Simulation summary

Ga2La4O9 in P2_1/c; HSE06; magnetic moment 0.0 μ_B/atom
PbGd4Se3 in I4/mmm; r2SCAN+rVV10; ΔEf -1.7 eV per atom
Hf2O6Th in C2/c; HSE06; calculated VBM–CBM gap 6.2 eV
Al2BaZn3 in Pnma; LDA; volume per atom 19 Å^3/atom
MgP2 in Pna2_1, Na replacing Mg; the study of a defect (r2SCAN, against HSE06's band edges); defect formation energy for a midgap Fermi level, minimized over the allowed atomic chemical potentials 0.92 eV
NiB in Cmcm, (010) surface; the study of adsorption in HSE06 (starting from r2SCAN's structures); H adsorption energy (HSE06) -0.25 eV; E_ads of CO (HSE06) -0.90 eV; HSE06 adsorption energy difference E_ads(H) − E_ads(CO) 0.65 eV
Cu2GeSe4Sr in Ama2; r2SCAN+rVV10; density 5.34 g cm⁻³; energy above the convex hull of competing phases 13 meV per atom; cohesive energy (E_coh) 3.94 eV per atom; vs experiment: density 5.279 g/cm³ (orthorhombic, single crystal, from X-ray cell)
As6Fe12Na in P-31m; r2SCAN; magnetic moment 1.6 μ_B/atom
BCo12Ir12Mn2 in P3; r2SCAN (remark: the magnetic order is undecided); largest local moment 3.64 μB; saturation magnetization 0.95 T; absolute spin polarisation at the Fermi level 42 %; energy of the lowest non-ferromagnetic order relative to the ferromagnetic state -42 meV per magnetic atom
BaCNb2O3 in I4/mmm; r2SCAN; volume per atom 14 Å^3/atom
Ge8NaNb2Sb8Ta6 in P4/nmm; r2SCAN+rVV10; ΔEf -0.3 eV per atom
BaCaSi2N4 in P21/c; r2SCAN+rVV10; ΔEf -1.4 eV per atom